Simulation summary

Formula; Symmetry; Case; Theory; tin isomer shift referenced to SnO2 or CaSnO3 [mm/s]; Mössbauer quadrupole splitting of tin [mm/s]; Sn-site Vzz [×10²¹ V/m²]; Asymmetry parameter η of the Sn EFG tensor
monoclinic SnSiTe3; C2/m; 119Sn Mössbauer spectroscopy; r2SCAN+rVV10; 3.13; -0.97; 10.4; 0.92
Rh2PdSn2; P4/mbm; 119Sn Mössbauer spectrum; r²SCAN; 1.43; 0.96; -10.7; 0.73